niobium nickel silicide NbNiSi in F-43m, Ni_{Nb} (q = 0) defect, pure-element reservoirs, 24-atom supercell by PET-OMat-S (machine-learned potential) → formation energy 0.03 eV